DFT results

Crystal; Symmetry; Theory; Remark; Electrical resistivity due to phonon scattering at 673 K, current along a [uOhm cm]; Phonon-limited electrical resistivity along b at 673 K [uOhm cm]; Electron-phonon resistivity at 673 K along [001] [uOhm cm]; Phonon-limited electrical resistivity at 673 K, averaged over directions [uOhm cm]
LuAlSi; Cmcm; r²SCAN + Boltzmann transport; this method missed its lab check; 25.7; 63.3; 32.9; 35.3